Simulation summary

When Ru(CH2CHCHCH2)(CO)3(ads) → Ru(CH2CHCHCH2)(CO)2(ads) + CO(ads) on O-covered Ru(0001), initial O coverage 10.1 atoms nm⁻² (1.59 nm² cell) is calculated with optB88-vdW//rev-vdW-DF2 (remark: the same calculation in rev-vdW-DF2 missed its lab check on clean surfaces' barriers; a ligand is bound by another atom than usual; the barrier may be too high, as the path starts above the reactants' lowest state; the saddle has no imaginary mode on a rigid slab), the activation barrier from the adsorbed reactant is 0.33 eV.